According to GGA-PBEsol, PbGe$_{3}$STe$_{3}$ (space group Cm, #8) (remark: doubtful) has an electron band mass of 0.28 m₀.

According to r2SCAN+rVV10, a neutral Ga-site vacancy (V$_\text{Ga}$) (site 3 of 3) in Ga$_{5}$AlN$_{5}$As (space group P3, #143) (36-atom cell, chemical potentials of the pure elements) (remark: doubtful: it includes the strain energy of another functional's geometry) has a defect formation energy of 7.01 eV.

According to r²SCAN, Zr$_{5}$C$_{4}$ (space group R$\bar{3}$m, #166) has an E$_{f}$ of -0.97 eV per atom.

According to GGA-PBEsol, PbTa$_{2}$V$_{2}$O$_{11}$ (space group R$\bar{3}$m, #166) has an onset of the high-absorption region (α ≥ 10/μm) of 3.239 eV, an optical reflectance for 589 nm light of 18.71 %, a n(589 nm) of 2.525, an extinction coefficient k at 589 nm of 0.000, a n(193 nm) of 1.832 and an extinction coefficient k at 193 nm of 1.469.

According to PET-OMat-S (machine-learned potential), IrNi$_{3}$ (space group P4/mmm, #123) has a compression modulus of 221 GPa.

According to GGA-PBEsol, CsRbK$_{2}$Pt$_{2}$Te$_{4}$ (space group C2, #5) has a compression modulus of 24 GPa.

According to HSE, the (100) surface of SrAl2Te4 (space group I422) (12.3 Å film) has a calculated band gap E$_{g}$ of 2.59 eV.

At the LDA level, the (11$\bar{2}$0) MgTi$_{3}$O$_{6}$ surface (space group R$\bar{3}$, #148) (10.3 Å slab) shows an E$_{vac}$ − E$_{VBM}$ of 4.51 eV.

According to r²SCAN, the (001) CsAuSe$_{2}$S surface (space group C2/c, #15) (7.0 Å slab) has a conduction band minimum below the vacuum level of 3.11 eV.

According to HSE, Al substituting for B (site 1 of 3) in YB4 (space group P4/mbm) (1 in 32) has an energy of substitution of 5.32 eV.

According to r²SCAN, a Hf-for-Nb substitution (Hf$_\text{Nb}$) (site 1 of 2) in ZrNb$_{2}$WN$_{4}$ (space group P3m1, #156) (site fraction 1/8) has an energy of substitution of -1.05 eV.

According to GGA-PBEsol, a (100) film of SrZn$_{2}$As$_{2}$ (slab thickness of about 8 Å, indexed in the ordered cell, As atoms nearest the surface replaced with P) has an E$_{vac}$ − E$_{VBM}$ of 3.61 eV.